When ordered Pb₂CdTe₀.₅S₀.₅Se₂ (#5) is calculated with DFT (PBEsol) (remark: doubtful: it relaxed to a cell whose proportions differ from the given one's by over 8%), the energy of mixing from Pb2CdSSe2 and Pb2CdTeSe2 in the Imm2 structure is 0.447 meV/atom.
We ran HSE06 hybrid DFT on a film, in (100) orientation, of Ag12 Au2 In5 (about 13 Å thick, orientation given in the ordered crystal's axes, with tin in place of the outermost indium) and found that its work function is 4.35 eV.
When Cr3 Nb3 Ta1 (#183) is calculated with HISS, the calculated band gap is 0.00 eV.
When the Ag2 La1 Zn1 (112̄0) surface (#166) (9.1 Å thick layer) is calculated with DFT (PBEsol), the density of states within about 0.2 eV of the Fermi level is 0.765 states/eV per atom.
We ran MS-PBEl on the (0001) surface of W3Mo2 (R-3m) (4.5 Å film) and found that its density of states within about 0.2 eV of the Fermi level is 0.867 states/eV per atom.
When ordered K₀.₅Rb₀.₅LiTe (#99) is calculated with optB88-vdW, the calculated band gap is 2.14 eV.
When a neutral vacant antimony site (Va_Sb) in La1 O2 Sb1 Y1 (#107) (25-atom supercell, elemental reference states) is calculated with r²SCAN+SOC (remark: doubtful: it includes the strain energy of another functional's geometry), the formation energy is 1.13 eV.
When Au substituting for Mg (site 2 of 5) in Mg15Mn (P-6m2) (1 in 30) is calculated with PBEsol+DMFT, the largest lasting moment of a d shell in the paramagnet is 3.210 μB and the largest instantaneous moment of a d shell is 3.333 μB.
When neutral antisite copper on the vanadium sublattice (Cu_V) in Al2 Cu5 V1 (#47) (32-atom host supercell) is calculated with HSE12 (remark: doubtful), the net spin moment of the cell is 2.239 μB.
We ran r²SCAN+SOC on Ca2 Ir3 Rh1 Sn4 (#21) and found that its density of states within about 0.4 eV of the Fermi level is 0.467 states/eV per atom.
When Pt12PdIn3 (P4/mmm) is calculated with DFT (PBEsol), the density of states within about 0.4 eV of the Fermi level is 0.824 states/eV per atom.
We ran HSE06 hybrid DFT on iron substituting for platinum (Fe_Pt) in Ba3 O4 Pt1 (#139) (substitution level 1/4) (remark: doubtful) and found that its calculated widest gap near the Fermi level is 1.874 eV.